Simulation summary

r2SCAN+rVV10 gives SnS [P21/m] a Sn-site bond length averaged over the 3 nearest neighbours of 2.671 Å.